Simulation summary

When a (110)-cut slab of RuCrNbTa (roughly 11 Å in thickness, outermost Cr sites occupied by Ti) is calculated with hybrid DFT (HSE06), the E_vac − E_F is 4.5 eV.